vdW-DF2 predicts that HfV$_2$Mo$_3$ (#65) has a density of states N(E) averaged over approximately E$_F$ ± 0.2 eV of 1.014 states/eV per atom.

r2SCAN predicts that Sn$_2$C$_3$Si$_3$ (#160) has a density of states N(E) averaged over approximately E$_F$ ± 0.2 eV of 0.204 states/eV per atom.

rev-vdW-DF2 predicts that germanium monotelluride (GeTe) (#63) has a density of states N(E) averaged over approximately E$_F$ ± 0.2 eV of 0.268 states/eV per atom and a Fermi-surface average of v$_F$ of 4.655 10⁵ m/s.

LDA gives Ta$_2$WNbC$_2$ (#6) a density of states N(E) averaged over approximately E$_F$ ± 0.2 eV of 0.364 states/eV per atom.